First-principles data

Task: estimate the DD-PBE0 on HSE06 geometries result for interstitial yttrium in c-Si (charge +2, spin 1/2, about C3v symmetry, nucleus: Si with 4 Si at 2.35 to 2.36 Å, 4.55 Å from the atom with the most spin, mean of 3 alike) (remark: the isotropic part lacks core polarization).
Answer: isotropic part of the ²⁹Si hyperfine tensor -22.2 MHz and A_dip(²⁹Si) (A∥ = A_iso + 2A_dip) -0.30 MHz

Q: What does HSE06 give for Al on Si's site in 4H-SiC (P63mc) (4H polytype, charge 0, spin 1/2, on the hexagonal site of Si, about C1 symmetry, nucleus: Si with 4 C at 1.86 to 1.90 Å, 4.83 Å from the atom with the most spin) (remark: the cell is far too small for this state; sensitive to the k-mesh; the isotropic part lacks core polarization)?
A: The isotropic part of the ²⁹Si hyperfine tensor is 12.4 MHz and the A_dip(²⁹Si) (A∥ = A_iso + 2A_dip) is -1.84 MHz.